We ran HSE06 ΔSCF on r2SCAN+rVV10 geometries on a C atom (in a molecule with no bond to the surface; bonded to 3 H and Si; C-Si 1.86 Å; one of 3 alike) of intact adsorbed SiMe4 on bare a-InGaZnO4 (coverage 0.86 × 10¹⁴ cm⁻²) (remark: not checked against measurements; one small patch, and a learned potential made the glass) and found that its core-level C 1s binding-energy shift (relative to C bonded to 3 H and Si in gaseous SiMe4) is 0.45 eV.

We ran HSE06-D3(BJ)//r2SCAN+rVV10 on the ligand transfer F* + SiHCl(CH3)2 → Cl* + SiHF(CH3)2, which hands Cl to the added Hf atom (originally bonded to 6 F) on HfF4(100) carrying one additional HfF4 formula unit (1.52 nm^2 surface supercell) (remark: not checked against measurements) and found that its energy of the most strongly bound state found (relative to the separated reactants) is -1.15 eV and its reaction energy (from the most strongly bound state found to the separated products) is 1.02 eV.

We ran r2SCAN on an O atom (bonded to 3 Ga; 2.79 Å from the defect) at interstitial H (charge -1; as a hydroxyl; nearest metals Ga at 2.4 Å, Ga at 2.5 Å, In at 2.6 Å, Ga at 3.0 Å and Ga at 3.1 Å) in amorphous ternary oxide containing indium and gallium in a mole ratio of 1 to 5 (remark: not checked against measurements; a learned potential made the glass; metals trap two of the electrons, and in HSE06 such forms are almost never as stable as charge +1; without the cell's charged background, about 0.2 eV higher per unit of positive charge; with the core hole its sign may differ) and found that its initial-state O 1s binding-energy shift (relative to its element's mean in the defect-free film) is 0.15 eV and its initial-state O 1s binding-energy shift (relative to the same atom without the defect) is -0.47 eV.

When the etch step (*CH2)2(*O)SiF + H2O(g) → (*CH2)2SiF(OH) + *OH (H2O breaking the Si-O back bond; CH2 in place of two of the site's O neighbours) on (101) surface of α-cristobalite SiO2 with a single-silanol density of 4.9 nm⁻² (supercell cross-section 1.63 nm²) is calculated with transition-state theory on RPBE//r2SCAN+rVV10 (remark: r2SCAN+rVV10 missed its lab check on barriers), the log10 of the rate of crossing the barrier in s⁻¹ (from the gas at 1 Torr, per free site, 25 °C) is -25.7, the log10 of the rate of crossing the barrier in s⁻¹ (from the gas at 1 Torr, per free site, 250 °C) is -14.0, the log10 of the rate of crossing the barrier in s⁻¹ (from the gas at 1 Torr, per free site, 600 °C) is -7.7, the log10 of the rate constant of crossing the barrier in s⁻¹ (from the adsorbed state, 25 °C) is -20.2, the log10 of the rate constant of crossing the barrier in s⁻¹ (from the adsorbed state, 250 °C) is -6.6 and the log10 of the rate constant of crossing the barrier in s⁻¹ (from the adsorbed state, 600 °C) is 0.6.

When Br at the Σ9 (114)[1-10] symmetric tilt grain boundary in bcc Mo (one solute atom per 0.84 nm²) is calculated with PBEsol (remark: only its sign in r2SCAN was checked against measurements), the Rice-Wang change in the work of separation per solute atom (negative if embrittling) (solute left where the cleavage finds it) is -3.48 eV.

When the O interstitial in cubic ZnS (Δμ_i = 0 for all elements, relative to the elemental phases) is calculated with rev-vdW-DF2 with HSE06 band edges (remark: a lower state may be missing; not checked against measurements), the formation energy with Fermi level in mid gap is 0.20 eV and the most stable charge with Fermi level in mid gap is 0.00 e.

When a near-interface H interstitial at HfO2 on GaAs(110) (1.9 Å into the GaAs from interface 2, the lower (110) face of GaAs against HfO2, bonded to 1 As + 1 Ga at charge +1, bonded to 1 Ga at charge -1) is calculated with HSE06 (remark: one site in one model; includes a wider rearrangement of the stack; not converged with the cell's size; its depth differs with its charge; this method missed its lab check; includes rebonding), the mass-weighted displacement ΔQ between the charge states (+1/-1) is 19.3 amu^½ Å.

When H_i in a-In-Si-O (In:Si = 14:1) (152-atom model no. 4) is calculated with HISS + transition-state theory with r2SCAN prefactors (remark: a learned potential made the glass; the activation energy is too high, to judge by measurements on In-Ga-Zn oxides), the log10 of the defect's diffusivity in cm²/s (charge +1, at 100 °C) is -16.2, the log10 of the defect's diffusivity in cm²/s (charge +1, at 200 °C) is -13.1, the log10 of the defect's diffusivity in cm²/s (charge +1, at 300 °C) is -11.0 and the log10 of the defect's diffusivity in cm²/s (charge +1, at 400 °C) is -9.5.

When the recoil ejection of AlF from the surface of fluorinated α-Al2O3(0001), with 15.3 bridging F per nm², then modified (O replaced by 2 F: 2.2 per nm²) (COM kick to AlF along the outward normal, 4 Al-F bonds to slab, group's Al at depth 1.34 Å from topmost atom, A_cell = 1.37 nm², T = 0 K) is calculated with r2SCAN+rVV10 on r2SCAN geometries (remark: not checked against measurements), the frozen-atom removal energy (to take neutral AlF far away with every atom frozen) is 13.67 eV.

When an O vacancy with one H 3.4 Å away (charge 0; as H on metal; the missing O was bonded to 2 In and 2 Ga; the metals nearest to the vacant site are Ga at 1.9 Å, In at 2.0 Å, Zn at 2.2 Å, Ga at 2.9 Å and Zn at 3.7 Å) in a-InGaZnO (In:Ga:Zn = 3:2:1) is calculated with LAK on r2SCAN geometries (remark: not checked against measurements; a learned potential made the glass; this form is never the stable one in HSE06), the standard deviation of the whole ESR pattern from In, Ga and H hyperfine splittings is 65.7 mT, the standard deviation of the whole ESR pattern from In, Ga and H hyperfine splittings (without the nucleus that adds most) is 32.5 mT and the participation ratio of the spin (as a share of a cell of about 170 atoms) is 0.042.

When the gas-phase dissociative ionization e⁻ + HfCpBr2 → HfBr2 + Cp⁺ + 2 e⁻ is calculated with CCSD(T)//ωB97X-D3(BJ) (remark: not checked against measurements), the thermochemical threshold energy at 0 K is 13.09 eV.

We ran r2SCAN on r2SCAN+rVV10 geometries on an O atom (in a molecule with no bond to the surface; bonded to H and O; donating an H bond to N; one of 2 alike) of intact adsorbed H2O2 on NH2- and NH-covered beta-phase Si3N4(0001) (6.0 and 6.0 per nm², respectively) (coverage 0.67 × 10¹⁴ cm⁻²) (remark: less sure, as electrons probably drifted into a level that the hole pulls down) and found that its Bader charge of O (with the core hole, counting its charge) is -0.39 e and its adsorbate's gain of Bader electrons with the core hole (which overstates the charge transfer) is 0.29.

When the aqueous cleavage of the Si-O bond of Si(OH)3-OAs(OH)2 (a cluster model of arsenic-doped oxide) by HO2⁻ (keeping its O-O bond) (associative pathway, 3 additional explicit waters, etchant concentration 1 mol/L) is calculated with ωB97M-V/SMD//B3LYP-D4 (remark: this method missed its lab check), the gas-phase electronic part of the Gibbs energy barrier at 25 °C is 104.3 kJ/mol, the continuum solvation part of the Gibbs energy barrier at 25 °C is -53.5 kJ/mol, the zero-point part of the Gibbs energy barrier at 25 °C is -7.3 kJ/mol, the thermal enthalpy part of the Gibbs energy barrier at 25 °C is 3.5 kJ/mol and the entropic (-TΔS) part of the Gibbs energy barrier at 25 °C is -7.7 kJ/mol.

When the band of the umbrella of CH3 bonded to C (one mode per cell) at the reacting site before the step Et* → CH2=CH2* + H* (earlier: Et is adsorbed alone) on bare ruthenium (0001) substrate (supercell cross-section 1.0 nm²) is calculated with r2SCAN+rVV10 (remark: not checked against measurements), the infrared intensity (per cell, field normal to the surface) is 0.4 km/mol.

When the reaction Ge-S + H2 → Ge-H + H-S of one molecule with one Ge-S bond in GeS2 in non-crystalline form (local geometry of one bond selected for a low transition state: length 2.33 Å, Ge–S–Ge angles involving it 76° and 81°, 4 S nearest neighbours at the attacked Ge, 3 Ge at the leaving S) is calculated with PBE0-D3(BJ) on r2SCAN+rVV10 geometries (remark: a learned potential made the glass), the theoretical gap of the cell at Γ (before the molecule comes) is 3.29 eV, the theoretical gap of the cell at Γ (with the molecule beside it, before it reacts) is 3.27 eV and the theoretical gap of the cell at Γ (in the product) is 3.32 eV.

We ran HISS on a Si vacancy paired with a substitutional P impurity at the Si site in zinc-blende Si0.5Ge0.5 (chemically ordered alloy, total spin moment of 2 μ_B in the -1 charge state and 1 μ_B in the -2 charge state) (remark: the same atoms are lower as another defect; the spin is unsure; this method missed its lab check) and found that its transition level above valence band (-1/-2) is 1.13 eV and its transition level below conduction band (-1/-2) is 0.22 eV.

We ran LAK on r2SCAN geometries on an O atom (bonded to 3 In at 2.10 to 2.13 Å) in amorphous In-Zn oxide (In:Zn = 1:2) (defect-free, quenched sample 3) (remark: such values missed their lab check; a learned potential made the glass) and found that its quadrupole coupling C_Q of ¹⁷O is -5.35 MHz.

When an extra Be atom in fluorosilicate glass (SiOF) with 7% F (charge 0, mean over cells' lowest sites) is calculated with r2SCAN (remark: the glass is a bond-switching model), the Bader charge of Be is 1.77 e and the net spin moment is 0.0 μB.

We ran HISS on Au on Si's site next to Ge on Si's site in diamond cubic Si [Fd-3m] (net spin 2 μB at charge +1 and 3 μB at charge 0) (remark: the spin is unsure; this method missed its lab check) and found that its transition level above valence band (+1/0) is 0.31 eV and its transition level below conduction band (+1/0) is 1.11 eV.

When H in place of one Si atom 0.5 Å below the Si-terminated tetragonal MoSi2(112) surface (H sits at the side of the vacancy, whose formation is included) is calculated with BEEF-vdW on rescaled rev-vdW-DF2 geometries (remark: the same calculation in rev-vdW-DF2 missed its lab check on pure metals), the substitution energy (H taken from gaseous ½ H2, Si returned to solid Si) is 0.89 eV and the segregation energy (from the like site 4.4 Å deep, negative if this site is favored) is -1.74 eV.

We ran optB88-vdW on rev-vdW-DF2 geometries on an ordered monolayer of the amine C6H7N (R-NH2 → RNH2*, R = phenyl) on unmodified NiAl (110) surface (remark: this kind of calculation missed its lab check) and found that its packing density with the lowest energy per molecule (out of 3.46 and 4.33) is 3.46 molecules/nm².

We ran rev-vdW-DF2 on Nb(CH3)3Cl2* → Nb(CH2)(CH3)2Cl2* + H* on the Si-terminated NbSi2(10-12) surface with 3.3 N(CH3)2/nm² preadsorbed (cell cross-section 1.53 nm^2) (remark: the layer rearranges into a higher form than its reference, and a lower one may exist; the search may have missed a lower arrangement of the layer) and found that its C-H distance in the transition state (breaking bond) is 1.71 Å, its magnitude of the transition state's imaginary frequency (rigid slab) is 783 cm-1, its net Bader charge on the adsorbate in the transition state is -1.63 e and its zero-point correction to the forward barrier is -0.14 eV.

We ran RPBE on r2SCAN geometries on Sb migration by the vacancy mechanism in Ni2Al3 [P-3m1] (starting from Sb on Ni's site and a vacancy of Ni, whose lowest pair has Sb moved to Al's site) (remark: not checked against measurements; an upper bound; activation energies built on it missed their lab check) and found that its migration barrier (within the (001) plane) is 2.46 eV, its upper bound on the migration barrier (in all three dimensions) is 2.69 eV and its top of the highest hop in which the guest moves (above the lowest guest-vacancy pair) is 2.04 eV.

We ran HISS on a Si vacancy near the interface of nitrided SiO2 on Si0.75Ge0.25(110) strained to Si (8.5 Å from interface 1 on the Si0.75Ge0.25 side, at a site with 3 Ge and 1 Si nearest neighbours) (remark: one site in one model; the same calculation in HSE06 missed its lab check) and found that its effective correlation energy U (charge +1) is 0.26 eV, its effective correlation energy U (charge 0) is 0.56 eV, its effective correlation energy U (charge -1) is 0.43 eV and its effective correlation energy U (charge -2) is 0.23 eV.

When a Mo vacancy (V_Mo) close to the interface between amorphous HfO2 and the underlying monolayer MoS2 (depth 3.0 Å in the MoS2 monolayer from interface 1, 6 S neighbours) is calculated with HSE06+D3(BJ) (remark: one site in one model; the carrier is trapped on other atoms nearby), the net spin moment (charge state -1) is 1 μB, the shortest distance across the vacancy, S-S (charge state -1) is 2.03 Å and the largest Hirshfeld spin of one atom, on Mo (charge state -1) is 0.55 μB.

We ran RPBE//rev-vdW-DF2 on the reaction Ir(hfac)(CO)2(g) + 9/2 H2(g) + 3/2 O2(g) → Ir(s) + CF3CHO(g) + CO2(g) + 3 CO(g) + CH4(g) + H2O(g) + 3 HF(g) (hfac: hexafluoroacetylacetonate) (remark: this method missed its lab check, putting depositions too far uphill) and found that its electronic reaction energy is -7.17 eV, its reaction free energy with each gas at 1 bar (200 °C) is -9.48 eV, its reaction free energy with each gas at 1 bar (300 °C) is -10.05 eV and its reaction free energy with each gas at 1 bar (400 °C) is -10.60 eV.

We ran r2SCAN with semicore states on an O atom (bonded to 2 In and 1 Zn at 1.93 to 2.19 Å) in amorphous In-Ga-Zn oxide (In:Ga:Zn = 2:1:2) (defect-free, quenched sample 5) (remark: such values missed their lab check; a learned potential made the glass) and found that its quadrupole coupling C_Q of ¹⁷O is 5.43 MHz.

We ran RPBE on rescaled r2SCAN geometries on a freestanding [100]-oriented nanowire, 1.03 nm in diameter, of ZrN [Fm-3m] (32-atom Zr16N16 repeat unit, axial transport at 300 K) (remark: not checked against measurements) and found that its ballistic conductance is 10.2 G₀, its ballistic conductance per cross-sectional area is 0.928 ×10¹⁵ S/m², its ratio to the bulk's ballistic conductance per area is 0.901 and its ratio to the bulk's conductivity (at the same constant relaxation time) is 0.555.

When C-doped monoclinic ZrO2 (P21/c) with C on 1.56% of anion sites and charge-compensating vacancies on 1.56% of O sites (fully relaxed Zr32CO62 supercell) is calculated with PBEsol, the mean static permittivity (at fixed strain) is 20.6, the lowest principal static permittivity (at fixed strain) is 17.5, the middle principal static permittivity (at fixed strain) is 21.6 and the highest principal static permittivity (at fixed strain) is 22.8.

When an O vacancy in amorphous In-Ga-Zn oxide (In:Ga:Zn = 3:1:1) (168-atom sample no. 7) is calculated with r2SCAN + transition-state theory (remark: a learned potential made the glass; not checked against measurements; corrected for the glass's own relaxation), the log10 of the defect's diffusivity in cm²/s (charge +2, at 100 °C) is -16.4, the log10 of the defect's diffusivity in cm²/s (charge +2, at 200 °C) is -13.0, the log10 of the defect's diffusivity in cm²/s (charge +2, at 300 °C) is -10.8 and the log10 of the defect's diffusivity in cm²/s (charge +2, at 400 °C) is -9.3.

When Mg_5 on clean monoclinic HfO2(-111) (lowest-lying isomer found, unreacted with the support) is calculated with r2SCAN+rVV10 (remark: this method missed its lab check; rests on an intact structure that is metastable against reacting with the surface), the binding energy per atom against isolated adatoms (positive if bound) is 0.29 eV and the energy to detach one atom as an isolated adatom is 0.41 eV.

When SiH(CH3)3* dissociation into SiH(CH3)2* and CH3* on Cu(111) is calculated with harmonic transition-state theory on r2SCAN+rVV10//rev-vdW-DF2 (remark: the same calculation in rev-vdW-DF2 missed its lab check on barriers; a lower path, on which other bonds change too, may exist; only an estimate, as no saddle converged), the log10 of the forward rate constant in s⁻¹ (200 °C) is 1.7, the log10 of the forward rate constant in s⁻¹ (300 °C) is 3.4, the log10 of the forward rate constant in s⁻¹ (400 °C) is 4.6, the log10 of the backward rate constant in s⁻¹ (300 °C, per site at unit coverages) is 5.9 and the log10 of the reaction probability per collision from the gas (300 °C) is -6.1.